crystal & system & method & remark & lowest-energy charge state with the Fermi level at the GaN valence band edge [e] & stable charge q at the GaN conduction-band edge Fermi level position [e] \\
\hline
interstitial H near the SiO$_2$/GaN(1-100) interface & amorphous SiO$_2$ layer, 2.1 Å away from interface 1, bonded to 1 oxygen when the charge is +1 and to 1 gallium when it is -1 & HISS & one site in one model; shallow levels aren't counted; its depth differs with its charge & 1 & -1 \\
a Ga vacancy near the interface of pseudomorphic Al0.25Ga0.75N on GaN(0001) & 6.1 Å into the Al0.25Ga0.75N from interface 2, the N face, (000-1), of GaN against Al0.25Ga0.75N, at a site bonded to 4 N & HISS & one site in one model; shallow levels aren't counted; the defect moves or rebonds away from this site; includes a wider rearrangement of the stack; a broken-symmetry spin state & 4 & -3 \\
an N dangling bond (backed by two Si and one Ga) with O in place of the N near the interface of Si3N4 on the polar faces of GaN & 1.4 Å into the amorphous Si3N4 from interface 1, the Ga face, (0001), of GaN against Si3N4 & TASK & one site in one model; shallow levels aren't counted; the defect moves or rebonds away from this site; the carrier is trapped on other atoms nearby & 1 & 0.00 \\
nitrogen vacancy near the interface of (0001)-oriented GaN with HfO$_2$ & HfO$_2$/GaN interface 1, gallium-polar (0001) orientation of the GaN, 1.5 Å into the GaN & HSE & one site in one model; shallow levels aren't counted; the defect moves or rebonds away from this site; includes a wider rearrangement of the stack & 3 & 1 \\
V_Ga close to the coherent Al$_{0.5}$Ga$_{0.5}$N/GaN(0001) heterointerface, Al$_{0.5}$Ga$_{0.5}$N strained to GaN & 1.6 Å deep in GaN from interface 2, the N-polar (000-1) face of GaN in contact with Al$_{0.5}$Ga$_{0.5}$N, 4-fold N coordinated & r²SCAN & one site in one model; shallow levels aren't counted; the defect moves or rebonds away from this site & 3 & -3 \\
interstitial O near the Al$_2$O$_3$/GaN(0001) interface & 0.0 Å into the GaN from interface 2, the N face, (000-1), of GaN against Al2O3, bonded to 3 Ga at charge +2, bonded to 3 Al at charge -2 & TASK & one site in one model; shallow levels aren't counted; includes a wider rearrangement of the stack; the defect moves or rebonds away from this site; its depth differs with its charge & 2 & -2 \\
V_Ga near the Al$_2$SiO$_5$/GaN(0001) interface & 4.1 Å deep in GaN from interface 2, the N-polar (000-1) face of GaN in contact with Al$_2$SiO$_5$, 4-fold N coordinated & r²SCAN & one site in one model; shallow levels aren't counted; a nearby site is lower; a lower state of another sort isn't counted; the defect moves or rebonds away from this site & 3 & -3 \\